{"compound": "Sn3S5Se", "space_group": "P3m1", "system": "(0001) plane strained biaxially by +1.5%", "method": "LDA", "calculated band gap [eV]": 0.72}